Zn$_6$Se$_5$O [Pm] (with the lattice vectors of Zn$_6$S$_5$O) was studied in SevenNet-0 (machine-learned potential), where its frequency of the lowest Γ-point optical mode (negative values denote imaginary frequencies) equals 32.48 cm⁻¹.